harmonic transition-state theory on RPBE//rev-vdW-DF2 gives O3* → O2* + O* on Ru(0001) already carrying 2.9 × 10¹⁴ PF3/cm² (A = 1.02 nm²) (remark: an adsorbed state may be short-lived; only a state on top of the layer, and a chemisorbed one may have been missed; it may split as it lands; no saddle was found on the path) a log10 of the rate constant of the forward reaction in s⁻¹ at 200 °C of 13.0, a log10 of the rate constant of the forward reaction in s⁻¹ at 300 °C of 13.1 and a log10 of the rate constant of the forward reaction in s⁻¹ at 400 °C of 13.1. ωB97X-D3(BJ) predicts that gaseous Hf(CH3)2F2 has a dipole moment of 1.33 D. r²SCAN gives Ta migration along the N-terminated Rh(111)/TiN(111) coincidence interface (16:13 lattice match, 13.9° rotation, strains of -0.4% and -0.4% in TiN) (remark: this method missed its lab check; an idealized interface) an energy of substitutional Ta above the most favourable Ta configuration there of 0.00 eV and a relative energy of the substitutional Ta–vacancy pair on Rh sites, referenced to the most stable Ta state there of 0.36 eV. r²SCAN+rVV10 predicts that the reaction B(C2H5)3(g) → B(C2H5)2* + C2H5* (dissociative adsorption; B(C2H5)2 goes to the N atom and C2H5 to the Ga atom) at two top atoms that face each other across a trough (bare Ga and bare N) on clean GaN(10-10) (1.32 nm² cell) has a ΔZPE‡ (transition state minus adsorbed state) of -0.04 eV, a ZPE(TS) − ZPE(separated reactants) of -0.06 eV, a ZPE(adsorbed state before reaction) − ZPE(separated reactants) of -0.03 eV and a ΔZPE of reaction (separated reactants → product) of -0.03 eV.